Calculated properties

Crystal  Case  Theory  Remark  Result
asymmetric (1 -2 4)/(-1 0 1) GB with 78° misorientation in FeB-type TiSi  -  LAK + Landauer transport  the same calculation in r2SCAN missed its lab check on pure metals' clean boundaries; a lower structure may exist  specific resistance 7.09 fΩ m²; mean electron reflection probability (incident from the (1 -2 4) grain) 63.0 %; mean electron reflection probability (incident from the (-1 0 1) grain) 61.8 %; Landauer conductance per area 0.08806 ×10¹⁵ S/m²
Σ9 (7 7 10)/(-1 -1 14)[1-10] asymmetric tilt grain boundary in bcc W  -  PBEsol + Landauer transport  the same calculation in r2SCAN missed its lab check  specific resistance 1.58 fΩ m²; mean electron reflection probability (incident from the (7 7 10) grain) 59.1 %; mean electron reflection probability (incident from the (-1 -1 14) grain) 60.7 %; Landauer conductance per area 0.3788 ×10¹⁵ S/m²
Σ39 (752)[-111] symmetric tilt grain boundary in fcc Ir  -  PBEsol+SOC + Landauer transport  the same calculation in r2SCAN missed its lab check  specific resistance 0.663 fΩ m²; mean electron reflection probability 56.0 %; Landauer conductance per area 0.8443 ×10¹⁵ S/m²
Sc-rich (2 1 0) antiphase boundary with displacement vector 1/2[1 -1 1] in CsCl-type ScAl  -  r2SCAN + Landauer transport  this method missed its lab check on pure metals' clean boundaries; without spin, though a magnetic state lies lower  specific resistance 2.87 fΩ m²; mean electron reflection probability 52.4 %; Landauer conductance per area 0.1825 ×10¹⁵ S/m²
Σ9 (221)[1-10] symmetric tilt grain boundary in CsCl-type IrAl  -  PBEsol+SOC + Landauer transport  the same calculation in r2SCAN missed its lab check on pure metals' clean boundaries; may not be converged  specific resistance 5.96 fΩ m²; mean electron reflection probability 64.6 %; Landauer conductance per area 0.1084 ×10¹⁵ S/m²
fcc Rh(111) / 4 atomic planes of fcc Al(111) / fcc Rh(111) junction  bottom to top, strain up to 3.2%, close-packed rows parallel, leads aligned  LAK + Landauer transport  the same calculation in r2SCAN missed its lab check on sharp joins of pure metals; an idealized interface  specific resistance 0.979 fΩ m²; mean electron reflection probability 68.3 %; Landauer conductance per area 0.6980 ×10¹⁵ S/m²
bcc tungsten (110) junction with a 3-atomic-plane N-terminated rock-salt TiN(111) liner  bottom → top, 10:9:10 surface cells, ε_max = 1.3%, close-packed rows ∥  r2SCAN + Landauer transport  this method missed its lab check on sharp joins of pure metals; an idealized interface  specific resistance 2.69 fΩ m²; mean electron reflection probability 68.6 %; Landauer conductance per area 0.2553 ×10¹⁵ S/m²
(301) twin interface in MnP-type NiSi  -  PBEsol + Landauer transport  the same calculation in r2SCAN missed its lab check on pure metals' clean boundaries  specific resistance 1.19 fΩ m²; mean electron reflection probability 44.0 %; Landauer conductance per area 0.3691 ×10¹⁵ S/m²
the asymmetric 44.4° grain boundary (1 -11 5)/(-1 -1 1) (Σ21) in L12 Al3Sc  -  LAK + Landauer transport  the same calculation in r2SCAN missed its lab check on pure metals' clean boundaries  specific resistance 1.94 fΩ m²; mean electron reflection probability (incident from the (1 -11 5) grain) 53.2 %; mean electron reflection probability (incident from the (-1 -1 1) grain) 50.7 %; Landauer conductance per area 0.2672 ×10¹⁵ S/m²
the MnP-type NiSi(010) / about 5 Å of melt-quenched TaN / MnP-type NiSi(010) junction  the lowest in energy of 3 small samples, listed from the bottom up, close-packed rows parallel  r2SCAN + Landauer transport  this method missed its lab check on sharp joins of pure metals; a learned potential made the glass; the film has reacted with the leads  specific resistance 4.49 fΩ m²; mean electron reflection probability 71.8 %; Landauer conductance per area 0.1598 ×10¹⁵ S/m²
the fcc Cu(001) / fcc Rh(001) junction  listed from the bottom up, matched at 10:9 surface cells, strained by up to 0.4%, each crystal's close-packed rows turned from the last one's by 18°  LAK + Landauer transport  the same calculation in r2SCAN missed its lab check; an idealized interface  specific resistance 0.529 fΩ m²; mean electron reflection probability (incident from the lower Cu) 23.3 %; mean electron reflection probability (incident from the upper Rh) 65.4 %; Landauer conductance per area 0.8380 ×10¹⁵ S/m²
hcp Ru(0001) / C40 VSi2(0001) junction  bottom layer first, 3 lower to 1 upper surface cells, strain at most 1.7%, close-packed rows parallel  LAK + Landauer transport  the same calculation in r2SCAN missed its lab check on sharp joins of pure metals; an idealized interface  specific resistance 2.96 fΩ m²; mean electron reflection probability (incident from the lower Ru) 87.6 %; mean electron reflection probability (incident from the upper VSi2) 39.8 %; Landauer conductance per area 0.2154 ×10¹⁵ S/m²
the asymmetric 45° grain boundary (-3 0 -1)/(5 -3 4) in C11b MoSi2  -  r2SCAN + Landauer transport  this method missed its lab check on pure metals' clean boundaries; sensitive to the cell, as the crystal has few channels; a form of nearly equal energy has another resistance  specific resistance 31.3 fΩ m²; mean electron reflection probability (incident from the (-3 0 -1) grain) 77.8 %; mean electron reflection probability (incident from the (5 -3 4) grain) 79.3 %; Landauer conductance per area 0.02513 ×10¹⁵ S/m²
Σ3 (11-1)/(-1-15)[1-10] ATGB in CsCl-type NiAl  -  PBEsol + Landauer transport  the same calculation in r2SCAN missed its lab check on pure metals' clean boundaries  specific resistance 0.499 fΩ m²; mean electron reflection probability (incident from the (11-1) grain) 36.9 %; mean electron reflection probability (incident from the (-1-15) grain) 31.5 %; Landauer conductance per area 0.6844 ×10¹⁵ S/m²
W-rich antiphase boundary on (0 0 1) with displacement vector 1/3[0 0 -1] in C11b WSi2  -  PBEsol + Landauer transport  the same calculation in r2SCAN missed its lab check on pure metals' clean boundaries; sensitive to the cell, as the crystal has few channels  specific resistance 14.5 fΩ m²; mean electron reflection probability 68.6 %; Landauer conductance per area 0.04732 ×10¹⁵ S/m²
the (21-32) twin boundary in hcp Re  -  LAK + Landauer transport  the same calculation in r2SCAN missed its lab check  specific resistance 1.40 fΩ m²; mean electron reflection probability 60.5 %; Landauer conductance per area 0.4320 ×10¹⁵ S/m²